First-principles data

[r2SCAN+rVV10] TlRe3Te4Cl2 (P-1, No. 2): formation energy = -0.50 eV per atom
[r2SCAN+U] Y2MgVO6 (P21/c, No. 14): formation energy = -3.38 eV per atom
[r2SCAN] Hf2FePt (Fm-3m, No. 225): formation energy = -0.59 eV per atom
[r2SCAN] K2CrS2 (Ibam, No. 72): formation energy = -1.15 eV per atom
[r2SCAN+rVV10] Tl4Ba3O5 (R3m, No. 160): formation energy = -1.76 eV per atom
[optB86b-vdW] LuSBr (Pmmn, No. 59): formation energy = -2.01 eV per atom
[r2SCAN+rVV10] Tl2CuBeCl6 (P-1, No. 2): formation energy = -1.26 eV per atom
[r2SCAN] ScZrMnNi3 (R3m, No. 160): formation energy = -0.40 eV per atom